## Si(CH3)(OH)* → CH3* + SiOH* on Mo(110)
RPBE//rev-vdW-DF2 results
remark: not checked against measurements
reaction energy (each species adsorbed separately): -0.44 eV

## the reaction CH3CH* → CH2CH* + H* on Ni-terminated δ-Ni2Si(100) (axes b < a < c)
rev-vdW-DF2 results
remark: this method missed its lab check
activation barrier from the adsorbed reactant: 0.31 eV